First-principles data

formula; space group; theory; result
orthorhombic Pt2CuB; #63; r²SCAN; volume 12.5 Å³ per atom
orthorhombic MoPtGe; #62; r2SCAN, from the optical spectrum; plasma energy of the free electrons 2.67 eV